r2SCAN+rVV10 predicts that Ga<sub>2</sub>Se<sub>2</sub>S (Cc) has a formation energy from the elements of -0.73 eV/atom. r2SCAN+rVV10 predicts that W<sub>3</sub>P<sub>2</sub>Se<sub>6</sub>F<sub>6</sub> (P321) has a formation energy from the elements of -1.47 eV/atom. DFT-r2SCAN gives IrO<sub>2</sub> (P-3m1) a formation energy from the elements of -0.65 eV/atom. Experimentally, IrO2 (P42/mnm) has a formation enthalpy of -241.5 kJ/mol, or -0.8343 eV/atom (298 K). r2SCAN+rVV10 gives monoclinic As<sub>2</sub>Se<sub>3</sub> (P2<sub>1</sub>/c) a formation energy from the elements of -0.14 eV/atom. As measured, As2Se3 (P21/c) has a formation enthalpy of -102.5 kJ/mol (monoclinic, 298.15 K). DFT-r2SCAN predicts that BaSrMg<sub>2</sub>Rh (Pmmn) has a formation energy from the elements of -0.26 eV/atom. r2SCAN+D4 gives Nb<sub>2</sub>O<sub>4</sub>BrF (Cm) a formation energy from the elements of -2.68 eV/atom. DFT-r2SCAN gives Pb2InSe2Br (Imm2) a formation energy from the elements of -0.64 eV/atom. r2SCAN+rVV10 predicts that Sr<sub>3</sub>Hg<sub>8</sub>Tl<sub>3</sub>Te<sub>2</sub> (R-3m) has a formation energy from the elements of -0.60 eV/atom.